According to DFT-r2SCAN, an O atom (bonded to 1 In and 3 Ga; to 1 In and 2 Ga without the defect; 3.63 Å from the defect) at an O vacancy (charge +2; the missing O was bonded to 1 In, 1 Ga and 2 Zn; nearest metals Zn at 2.2 Å, Zn at 2.4 Å, In at 2.4 Å, Ga at 3.0 Å and In at 3.6 Å) in non-crystalline InGaZnO4 (remark: not checked against measurements; a learned potential made the glass; includes a lasting rearrangement of the glass; without the cell's charged background, about 0.2 eV higher per unit of positive charge; with the core hole its sign may differ) has an O 1s XPS binding energy shift (initial-state approximation) referenced to the mean of all O sites in the defect-free film of 0.01 eV and an initial-state chemical shift of the O 1s XPS binding energy from the same atom's defect-free value of 0.17 eV.